{"compound": "titanium monocarbide", "space_group": "Fm-3m", "system": "Ag dissolved, rich limits from the elemental reference phases or the onset of spontaneous vacancy formation, neglecting secondary compound phases", "method": "PBEsol on r2SCAN geometries", "remark": "the same calculation in r2SCAN missed its lab check", "Ti-rich equilibrium activation enthalpy of diffusion via V_C, with its most stable site as the zero of energy [eV]": 2.86, "equilibrium activation energy Q for diffusion via C vacancies in the C-rich limit, measured from its lowest-energy site [eV]": 3.53}
{"compound": "an isolated pair of neutral Ir and Hg atoms", "system": "lowest electronic state found", "method": "scalar-relativistic r2SCAN", "highest occupied molecular orbital energy at a separation of 1 Å [eV]": -5.89, "highest occupied molecular orbital energy at a separation of 1.1 Å [eV]": -5.40, "highest occupied molecular orbital energy at a separation of 1.2 Å [eV]": -5.07, "highest occupied molecular orbital energy at a separation of 1.3 Å [eV]": -4.65, "highest occupied molecular orbital energy at a separation of 1.4 Å [eV]": -4.62, "highest occupied molecular orbital energy at a separation of 1.5 Å [eV]": -4.74}
{"compound": "the gas-phase reaction AlMe2(OMe) → AlHMe2 + HCHO", "method": "transition-state theory on PBE0-D3(BJ)", "remark": "not checked against measurements; the saddle lies below the separated products", "log10 of the high-pressure-limit rate constant in s⁻¹ at 200 °C": -8.5, "log10 of the high-pressure-limit rate constant in s⁻¹ at 300 °C": -4.7, "log10 of the high-pressure-limit rate constant in s⁻¹ at 400 °C": -2.0}
{"compound": "ZnMe2 adsorbed on bare Mo(110)", "system": "coverage 0.89 per nm², reacted: split into ZnCH3 (on Mo) and CH3 (on Mo), 1 Zn-C bond opened", "method": "rev-vdW-DF2", "remark": "the same calculation in r2SCAN+rVV10 missed its lab check; other products may be lower", "energy of reactive adsorption from the gas phase, negative for exothermic adsorption [eV]": -2.24}
{"compound": "nickel disilicide", "space_group": "Fm-3m", "system": "Ni randomly substituted for Si, 5.8 defects per 100 lattice sites, i.e. 9% of the Si sublattice", "method": "r2SCAN on PBEsol geometries", "Fermi-level DOS per atom [states/(eV atom)]": 0.26}
{"compound": "amorphous In-Ga-Zn oxide (In:Ga:Zn = 1:3:2)", "system": "Ga atom (bonded to 4 O; 2.87 Å from the defect) at interstitial H (charge +1; as a hydroxyl; nearest metals Zn at 2.4 Å, In at 2.5 Å, In at 2.8 Å, Ga at 2.9 Å and Zn at 2.9 Å)", "method": "DFT (r2SCAN)", "remark": "not checked against measurements; a learned potential made the glass; without the cell's charged background, about 0.2 eV higher per unit of positive charge; with the core hole its sign may differ", "initial-state Ga 1s binding energy relative to the average for gallium in the defect-free film [eV]": 0.47, "initial-state chemical shift of the Ga 1s XPS binding energy from the same atom's defect-free value [eV]": 0.06}
{"compound": "complex of W_S and an adjacent in-plane V_S in a free-standing 2H-phase WS2 monolayer", "method": "r2SCAN+rVV10", "remark": "not checked against measurements", "pairing energy (isolated defects minus complex) for neutral pair from neutral constituents [eV]": 0.86}
{"compound": "INT2 for Si–O cleavage by H3PO4 in the SiO2 cluster model Si(OH)3-OSi(OH)3 in aqueous solution", "system": "3 further explicit waters, etchant at 1 mol/L, associative path; at this point: adduct", "method": "B3LYP-D4/C-PCM", "distance between the central Si and the leaving O [Å]": 1.911}
{"compound": "clean CoSi2(111) with the surface stacking sequence Si/Co/Si", "system": "Cl atom (bonded to Si and Co of the surface; one of 2 alike) of reacted Cl2 (split into 2 × Cl (on Co and Si)), adsorbed at an areal density of 0.91/nm²", "method": "r2SCAN on r2SCAN+rVV10 geometries", "remark": "other products may be lower", "Cl Bader charge (ground state) [e]": -0.66, "atoms-in-molecules (AIM) charge on Cl with the core vacancy present and its charge counted [e]": -0.09, "adsorbate's uptake of Bader electrons in response to core ionisation (overstates the charge transfer)": 0.45, "max–min spread in initial-state Cl 2p3/2 chemical shifts among like atoms [eV]": 0.05}
{"compound": "amorphous SiO2 with 4.1 OH/nm²", "system": "reaction O-H* + Ru(EtCp)(dmpd) → O-Ru(EtCp)* + Hdmpd (Ru(EtCp)(dmpd) = (2,4-dimethylpentadienyl)(ethylcyclopentadienyl)ruthenium) at a full inhibitor layer of trimethoxy(propyl)silane (bound by Si(nPr)(OMe)3 + H* → SiC5H13O2* + CH4O; 2.8 per nm²), surface cell area 1.45 nm²", "method": "rev-vdW-DF2//r2SCAN+rVV10", "remark": "not checked against measurements; from a constrained structure, not a true saddle; one patch of a glass that a learned potential made; the slab has a lower form", "TS energy relative to separated reactants [eV]": 3.72, "Ea from the adsorbed state [eV]": 4.32, "change in transition-state energy due to the inhibitor (inhibited − uninhibited, most favorable site on each) [eV]": 4.23}
{"compound": "amorphous InZnO_x (In/Zn = 1/1)", "system": "H atom (of a hydroxyl; nearest O at 1.022 and 1.48 Å; its O has Zn at 2.14 Å (which has 4 O), In at 2.19 Å (5 O), In at 2.23 Å (6 O)) at interstitial H (charge -1; as a hydroxyl; nearest metals Zn at 2.5 Å, In at 2.6 Å, In at 2.7 Å, Zn at 2.8 Å and In at 2.8 Å)", "method": "HSE06 on r2SCAN geometries", "remark": "such values missed their lab check, which had only other elements; a learned potential made the glass; it may ionize in a larger cell; metals trap two of the electrons, and in HSE06 such forms are almost never as stable as charge +1; includes a lasting rearrangement of the glass", "electric quadrupole coupling constant C_Q of the ²H nucleus [MHz]": 0.140, "EFG tensor asymmetry": 0.03}
{"compound": "substrate-free HfO2 film 4 cation layers thick, cut parallel to the (100) plane of the cubic Fm-3m crystal", "system": "clean surface", "method": "r2SCAN on r2SCAN+rVV10 geometries", "remark": "not checked against measurements", "total energy of the corresponding bulk phase relative to the bulk m-phase (P21/c) [meV per cation]": 233.2}
{"compound": "bond scission of adsorbed Ru(C2H5) that gives Ru(CH3CH)* and H* on ruthenium (10-11)", "method": "r2SCAN+rVV10//rev-vdW-DF2", "remark": "the same calculation in rev-vdW-DF2 missed its lab check", "Ea from the adsorbed reactant [eV]": 0.58}
{"compound": "low-density a-InGaZnO4 model with ρ = 5.53 g·cm⁻³", "system": "Zn atom (with a share of the trapped electrons; neighbours O at 1.90 and 1.94 Å; nearest metal In at 2.61 Å; 2.83 Å from the defect) at an O vacancy holding one H (charge -1; as H on metal; the missing O was bonded to 1 Ga and 2 Zn; nearest metals Ga at 1.6 Å, Zn at 2.4 Å, Zn at 2.8 Å, Zn at 3.3 Å and Ga at 3.3 Å)", "method": "HSE06 ΔSCF on r2SCAN geometries", "remark": "not checked against measurements; a learned potential made the glass; metals trap two of the electrons, and in HSE06 such forms are almost never as stable as charge +1; without the cell's charged background, about 0.2 eV higher per unit of positive charge", "EB(Zn 2p) − ⟨EB(Zn 2p, defect-free film)⟩ [eV]": 0.44}
{"compound": "non-crystalline Si3N4 with 4.3 surface NH2 and 4.3 surface NH per square nanometer", "system": "tricarbonyl(trimethylenemethane)ruthenium adsorbed, surface cell area 1.16 nm²", "method": "transition-state theory on HSE06-D3(BJ)//r2SCAN+rVV10", "remark": "not checked against measurements; one patch of a glass that a learned potential made; the slab has a lower form", "activation energy of non-dissociative desorption at 250 °C (Arrhenius) [eV]": 0.65, "log10 k_des (k_des in s⁻¹) for desorption of the intact molecule at 150 °C": 9.3, "log10 k_des (k_des in s⁻¹) for desorption of the intact molecule at 250 °C": 10.8, "log10 k_des (k_des in s⁻¹) for desorption of the intact molecule at 350 °C": 11.8, "log10 k_des (k_des in s⁻¹) for desorption of the intact molecule at 450 °C": 12.5}
{"compound": "gaseous silylene (SiH2)", "system": "Si atom (bonded to 2 H), one molecule in free space", "method": "r2SCAN+rVV10", "Si–H bond length [Å]": 1.52}